Computed values

Formula & Symmetry & Case & Functional & Remark & Result \\
\hline
ZrCu & #8 & (110) slab, terminated by Cu over Zr and Cu and, on the other side, terminated by Cu over Zr and Zr & r2SCAN & - & mean surface energy 1.70 J/m²; mean tensile surface stress averaged over directions 1.2 N/m \\
Sn$_{3}$GeO$_{8}$ & #71 & (011) slab, terminated by 2 O over 2 Sn, from the bulk band edges & r2SCAN & - & electron affinity 6.62 eV \\
Cs$_{3}$In$_{2}$Cl$_{9}$ & #167 & Cs_In–In_Cs double antisite, charge: 0 & r2SCAN+rVV10 & ends as another defect, in which an exchanged atom lies far from the site that it was given & energy to exchange two nearby atoms 2.52 eV \\
BaGd$_{2}$PdO$_{5}$ & #127 & (100) slab, terminated by Gd over 2 O & r2SCAN & - & filled surface states above valence top 0.16 eV; tensile surface stress averaged over directions 0.4 N/m \\
zinc blende gallium phosphide & - & Si diffusing interstitially, neutral charge state & RPA+ on HSE06's orbitals & - & migration barrier (in all three dimensions) 1.02 eV \\
corundum alumina & - & In diffusing interstitially, 3+ charge state & r2SCAN & - & migration barrier (in all three dimensions) 3.34 eV \\
HgCdTe$_{2}$ & #156 & Hg antisite on the Cd site, under the most favorable growth conditions for the defect & r2SCAN+rVV10 with HSE06 band edges & - & formation energy with Fermi level at valence band top (charge 0) 0.00 eV \\
Ca$_{2}$Ge$_{3}$O$_{8}$ & #12 & missing Ca atom, under the most favorable growth conditions for the defect & r2SCAN with HSE06 band edges & - & formation energy with Fermi level in mid gap 2.80 eV \\
Cu$_{2}$NiMn$_{3}$O$_{8}$ & #166 & (01-12) slab, terminated by half a plane of Cu over Mn$_{2}$O$_{4}$ & r2SCAN & - & work function 4.99 eV \\
Ba2ZnSi2O7 & C2/c & (110) surface, ending in O over O and Si, from the bulk band edges & HSE06 & - & ionization potential 7.58 eV \\
hexagonal antiperovskite Ba$_{3}$SbN & - & Cr atom occupying a Ba lattice site & r2SCAN+rVV10 with HSE06 band edges & further charges may be stable & unpaired electrons (charge +2) 2; unpaired electrons (charge +1) 3; unpaired electrons (charge 0) 4 \\
ZnSiAsP & #24 & Co atom occupying a Zn lattice site & r2SCAN with HSE06 band edges & further charges may be stable & unpaired electrons (charge 0) 3; unpaired electrons (charge -1) 2 \\
K$_{2}$SrTa$_{2}$O$_{7}$ & #139 & (001) slab, terminated by K over O, from the bulk band edges & HSE06 & - & electron affinity 1.30 eV \\
beta-gallium oxide & #12 & Zn atom occupying a Ga lattice site complexed with a Si atom occupying a Ga lattice site & PBE0 & - & transition level above valence band (+1/0) 1.10 eV \\
CuIr2O6 & P42/mnm & (001) surface, ending in half a plane of CuO2 over IrO2 & r2SCAN & - & surface energy 1.70 J/m² \\
NiPt$_{2}$Ag & #166 & (10-14) slab, terminated by NiPt$_{2}$Ag over NiPt$_{2}$Ag & r2SCAN & - & outer atoms move out from slab middle (Pt) -0.08 Å; outer atoms move out from slab middle (Ni) -0.08 Å; outer atoms move out from slab middle (Ag) 0.24 Å \\